We ran HSE06 on r²SCAN geometries on a Ga atom (bonded to 4 O; 3.67 Å from the defect) at an O vacancy (charge +2; the missing O was bonded to 1 In and 2 Ga; nearest metals Ga at 1.9 Å, Ga at 2.0 Å, In at 2.6 Å, In at 3.0 Å and Zn at 3.5 Å) in a-InGaZnO₄ (low density, 5.24 g/cc) (remark: such values missed their lab check; a learned potential made the glass) and found that its quadrupole coupling C_Q of ⁷¹Ga is -9.8 MHz.
We ran PBEsol on BN [F-43m] (in tension along [100], other stresses relaxed) (remark: the same calculation in r2SCAN missed its lab check; in r2SCAN an instability sets in before the peak) and found that its ideal tensile strength (first peak of the true stress) is 188.1 GPa.
When the reactant complex of the gas-phase abstraction Cu(dmap)2 + H → Cu(CH3N(CH3)CHCH(CH3)O)(dmap) + H2 (singlet; dmap: 1-dimethylamino-2-propoxide) is calculated with ωB97M-V//ωB97X-D3(BJ) (remark: not checked against measurements), the enthalpy at 298 K relative to the separated reactants is -63.4 kJ/mol.
We ran r²SCAN on a Ga atom (bonded to 4 O; 3.16 Å from the defect) at an O vacancy holding two H (charge 0; as two H on metals; the missing O was bonded to 2 Ga and 1 Zn; nearest metals Ga at 1.8 Å, Zn at 2.0 Å, Zn at 2.5 Å, Zn at 2.6 Å and Zn at 3.5 Å) in amorphous Ga-Zn mixed oxide with a molar Ga-to-Zn ratio of 1:2 (remark: not checked against measurements; a learned potential made the glass; includes a lasting rearrangement of the glass; with the core hole its sign may differ) and found that its initial-state Ga 1s binding-energy shift (relative to its element's mean in the defect-free film) is 0.02 eV and its initial-state Ga 1s binding-energy shift (relative to the same atom without the defect) is -0.17 eV.
When C_i in bcc Mo at the asymmetric Σ75 GB (3 4̄ 0)/(2 1̄1 10), 52.2° (ML-potential energy ranking 11 of 140 (1 = lowest energy), solute loading 0.67 atoms per nm²) is calculated with r²SCAN (remark: not checked against measurements), the segregation energy from its most stable site in bulk Mo (negative if bound) is -1.65 eV.
We ran LDA on Si-doped t-HfO₂ (P42/nmc, 6.25% Si on cation sites) (+3% biaxial strain relative to the polar phase's (111) plane, lowest-energy orientation for this phase, one Hf₃₀Si₂O₆₄ SQS cell) (remark: not checked against measurements; the tetragonal cell is distorted, and is tetragonal only on average) and found that its shortest edge of the pseudocubic cell is 5.000 Å, its middle edge of the pseudocubic cell is 5.097 Å and its longest edge of the pseudocubic cell is 5.149 Å.
We ran r²SCAN on a W atom occupying a Hf lattice site in monoclinic ordered Hf₀.₅Zr₀.₅O₂ [P2₁] (alloy with ordered site occupancies) and found that its Bader charge of the W atom (defect charge -4) is 1.07 e.
When a silicon dangling bond back-bonded to three oxygen atoms near the interface of SiO₂ with Si₀.₇₅Ge₀.₂₅(110) coherently strained to Si (4.3 Å into the amorphous SiO2 from interface 2, total charge 0, reaction: Si• + H2 → Si-H + H) is calculated with LC-ωPBE (remark: one path at one site in one model; the products have a lower arrangement; the same calculation in HSE06 missed its lab check), the reverse barrier is 0.17 eV.
We ran ωB97X-D3(BJ) on gaseous AuMe(PF3) (name: methyl(trifluorophosphine)gold) and found that its Au-C distance is 2.061 Å, its Au-P distance is 2.226 Å and its C-Au-P angle is 180 degrees.
We ran r²SCAN+rVV10 on the reaction Si-H* + MoCp2H2 → Si-MoH(C5H5)2* + H2 (MoCp2H2 = bis(cyclopentadienyl)dihydridomolybdenum) on Si(100)-(2×1), with one H on each dimer atom (1.18 nm² cell) (remark: this method missed its lab check on barriers) and found that its activation barrier (from the adsorbed state) is 1.68 eV and its transition-state energy (relative to the separated reactants) is 1.19 eV.
When the gas-phase dissociation GaCl2(NMe2) → GaCl2 + NMe2 is calculated with PBE0-D3(BJ)//ωB97X-D3(BJ) (remark: not checked against measurements), the bond dissociation energy at 0 K is 3.00 eV.
When a (100) superlattice of anatase TiO2 and SiO2 (1 and 1 cation planes in turn, stress-free, space group P21/m, the ideal anatase cell's axes, single domain at 0 K and fixed strain) is calculated with LDA (remark: the same calculation in r2SCAN+rVV10 missed its lab check), the mean static permittivity is 13.7, the static permittivity normal to the layers is 14.3, the static permittivity along a is 14.4, the static permittivity along b is 15.9 and the static permittivity along c is 10.7.
When an O atom (bonded to 2 In and 1 Ga; 3.70 Å from the defect) at interstitial H (charge +1; as a hydroxyl; nearest metals Ga at 2.3 Å, In at 2.6 Å, In at 2.8 Å, In at 3.0 Å and In at 3.0 Å) in amorphous In-Ga oxide (In:Ga = 3:1) is calculated with HSE06 on r²SCAN geometries (remark: such values missed their lab check; a learned potential made the glass), the quadrupole coupling C_Q of ¹⁷O is 4.72 MHz.
We ran r²SCAN on Pt on Ga's site in zinc-blende GaAs [F-43m] (net spin 0 μB at charge -1 and 1 μB at charge -2) (remark: the spin is unsure) and found that its mass-weighted displacement ΔQ between the charge states (-1/-2) is 4.65 amu^½ Å and its largest displacement of an atom between the charge states (-1/-2) is 0.18 Å.
We ran r²SCAN+rVV10 on r²SCAN geometries on an extra Zn atom in amorphous SiO2 of ordinary density, built by bond switching (charge 0, mean over cells) (remark: not checked against measurements; the glass is a bond-switching model) and found that its barrier to migrate 10 Å from its lowest site is 1.00 eV.
We ran transition-state theory on r²SCAN+rVV10 (no better than guessing on published processes) on the initial uptake of bis(ethylcyclopentadienyl)ruthenium after the inhibitor dichlorodimethylsilane (100 Pa; a layer with a one-molecule gap in each cell wherever it stays) on bare TiN(100) versus amorphous Si3N4 with 4.3 NH2 and 4.3 NH per nm² (precursor at 10 Pa) (remark: this method missed its lab check on sticking probabilities; first steps on ideal surfaces, not a film's selectivity; one patch of a glass that a learned potential made; the limits are for a further step that takes 1 s or no time; the slab has a lower form; this approach missed its lab check on selectivity; uptake on TiN(100) may be too high) and found that its lower limit of log10 of the uptake rate on TiN(100) over that on Si3N4 (250 °C) is 16.3, its lower limit of log10 of the uptake rate on TiN(100) over that on Si3N4 (350 °C) is 13.8, its upper limit of log10 of the uptake rate on TiN(100) over that on Si3N4 (250 °C) is 20.5 and its upper limit of log10 of the uptake rate on TiN(100) over that on Si3N4 (350 °C) is 17.3.
When the gas-phase dissociation YMe3⁻ → YMe2 + CH3⁻ is calculated with ωB97M-V//ωB97X-D3(BJ) (remark: not checked against measurements), the dissociation energy at 0 K is 3.47 eV.
We ran HSE06 on an As atom occupying a Ge lattice site neighboring H at an interstitial site in rutile germanium oxide [P4₂/mnm] (energetically preferred configuration in each charge state) (remark: the pair may not be bound; not checked against measurements) and found that its change in formation energy at a hydrostatic volume change of -1.5% (charge +2, Fermi level at the valence band top) is 74 meV, its change in formation energy at a hydrostatic volume change of +1.5% (charge +2, Fermi level at the valence band top) is -79 meV, its change in formation energy at -2% biaxial strain in the (001) plane (charge +2, Fermi level at the valence band top) is 145 meV, its change in formation energy at +2% biaxial strain in the (001) plane (charge +2, Fermi level at the valence band top) is -248 meV, its change in formation energy at -1% strain under uniaxial stress along [100] in the most favourable orientation (charge +2, Fermi level at the valence band top) is -27 meV and its change in formation energy at +1% strain under uniaxial stress along [100] in the most favourable orientation (charge +2, Fermi level at the valence band top) is -78 meV.
When trimethylgallium adsorbed on amorphous SiO₂ surface bearing 4.1 OH groups per nm² (1.45 nm² supercell) is calculated with r²SCAN+rVV10 (remark: one patch of a glass that a learned potential made; the slab has a lower form), the change in the cell's dipole moment on adsorption (positive if its positive end points outward) is 0.13 e Å, the zero-point correction to the adsorption energy is 0.08 eV and the harmonic entropy of adsorption (250 °C, 1 bar) is -187 J/(mol K).
We ran r²SCAN-D4//ωB97X-D3(BJ) on the gas-phase dissociation CF3C≡CH → CF2CCH + F (parent molecule: 3,3,3-trifluoropropyne) (remark: not checked against measurements) and found that its bond dissociation energy at 0 K is 4.70 eV.
We ran rev-vdW-DF2 on the splitting of surface-bound NH into adsorbed hydrogen and nitrogen atoms on Ni(111) and found that its N-H distance in the transition state (breaking bond) is 1.39 Å, its magnitude of the transition state's imaginary frequency (rigid slab) is 1145 cm-1, its net Bader charge on the adsorbate in the transition state is -0.71 e and its zero-point correction to the forward barrier is -0.21 eV.
We ran rev-vdW-DF2 on r²SCAN+rVV10 geometries on the reaction Si-O + H2O → Si-OH + H-O of one molecule with one Si-O bond in organosilicate glass (SiCOH) with one methyl group to three Si (modelled as Si30C10O55H30) (at one 1.6 Å bond picked as typical, with the attacked Si bonded to 4 O, and the leaving O to 2 Si at an angle of 145° to the bond) (remark: barely checked against measurements; the glass is a bond-switching model; probably about 0.2 eV too low, to judge by coupled cluster on molecules) and found that its transition-state energy (relative to the free gas and the empty glass) is 1.19 eV and its activation barrier (from the molecule's lowest state beside the bond) is 1.44 eV.
We ran PBEsol ΔSCF on r²SCAN geometries on a C atom occupying a N lattice site in sinoite (disilicon dinitride oxide) (charge -1, atom: Si with 1 O at 1.65 Å, 1 C at 1.73 Å and 2 N at 1.75 to 1.76 Å, 1.7 Å from the defect) (remark: such values missed their lab check; the frozen core may make Si's shifts 10 to 20% too large) and found that its core-level Si 2p binding-energy shift (relative to the perfect crystal) is -1.66 eV.
When an isolated C⁰–Cr⁰ atom pair (lowest potential curve found, separated-atom asymptote set to zero) is calculated with scalar-relativistic Hartree-Fock (remark: not checked against measurements), the interaction energy (0.35 Å apart) is 876.7 eV, the interaction energy (0.4 Å apart) is 632.1 eV, the interaction energy (0.45 Å apart) is 467.5 eV, the interaction energy (0.5 Å apart) is 348.1 eV, the interaction energy (0.6 Å apart) is 191.1 eV and the interaction energy (0.7 Å apart) is 105.0 eV.
When the elementary step Ir(CH₂CHCH₂)₃* + * → Ir(CH₂CHCH₂)₂(CH₂CHCH)* + H* on Ir(211) is calculated with r²SCAN+rVV10//rev-vdW-DF2 (remark: this method puts whole depositions too far uphill), the reaction energy (each species adsorbed separately) is -0.82 eV.
We ran optB86b-vdW on a bilayer of MoSSe (Se-Mo-S from the bottom) on MoSe2 in AbA AbA stacking (sites lettered from the bottom, anions in capitals, strained to a common lattice) (remark: not checked against measurements; sensitive to the choice of valence shells) and found that its energy relative to AbA BcB stacking is 69.68 meV per unit cell and its interlayer spacing between the facing atomic planes is 3.798 Å.
We ran PBEsol on r²SCAN+rVV10 geometries on a short-circuited metal-insulator-metal stack (metal: Pt(111), insulator: wurtzite Al₀.₆₇Sc₀.₃₃N(0001)) (8 cation planes thick, ordered alloy with zigzag chains of the rarer cation, at +1% biaxial strain, fcc Pt strained to fit the film, abrupt single-domain model) (remark: the same calculation in r2SCAN+rVV10 missed its lab check; includes any change in the interface's bonding) and found that its change in the electron barrier on polarization switching (pointing away from the electrode minus toward it) is -0.19 eV.
When a stack of amorphous HfO2 between TiN(001) electrodes with 5.2 more O per nm² (interface 2) is calculated with PBEsol (remark: one small model of the interface; the same calculation in HSE06 failed its lab check), the electron barrier from the Fermi level to the oxide's CBM is 2.30 eV.
When Ag-site Be at the (111) ISF in Ag (silver) [No. 225] (relative to its site in the bulk) is calculated with PBEsol on rescaled r²SCAN geometries (VASP) (remark: not checked against measurements), the site energy (1.2 Å from the fault's middle, in hexagonal stacking) is -0.016 eV and the site energy (3.6 Å from the fault's middle, in cubic stacking) is -0.002 eV.
When layered hexagonal Al₀.₇₅Sc₀.₂₅N doped with 8.33 cat% La, held flat (pinned to the wurtzite polymorph's (0001) surface mesh, biaxial in-plane strain of +1%, cation disorder from a single Al₃₂Sc₁₂La₄N₄₈ SQS) is calculated with PBEsol (remark: not checked against measurements), the energy relative to the wurtzite film is 236.3 meV per formula unit.
We ran PBEsol on rescaled r²SCAN geometries on a free-standing 0.7 nm thick (10-10) film of Ru [P63/mmc] (6 atomic layers, both faces Ru-terminated and cut 0.78 Å above the next layer, with 8.7 N atoms/nm² adsorbed in an ordered layer on the top face, 300 K, current along [1-210]) (remark: not checked against measurements; functionals differ widely on its moments) and found that its ballistic conductance per width (Fermi level shifted by -0.2 eV) is 9.60 G₀/nm, its ballistic conductance per width (Fermi level shifted by -0.1 eV) is 10.9 G₀/nm, its ballistic conductance per width (Fermi level shifted by +0.1 eV) is 11.8 G₀/nm and its ballistic conductance per width (Fermi level shifted by +0.2 eV) is 11.9 G₀/nm.
When rutile TiO2 with 2 Ga for Ti and 1 O vacancy in 8 formula units (lowest arrangement found, (110) film at 0% biaxial strain, space group Cm, the ideal rutile cell's axes a ≤ b) is calculated with r²SCAN+rVV10 (remark: not checked against measurements; for one orientation of the dopants), the lattice constant a is 4.581 Å, the lattice constant b is 4.581 Å, the lattice constant c is 2.974 Å, the volume per formula unit is 31.19 Å³ and the largest deviation of a cell angle from 90° is 1.8 degrees.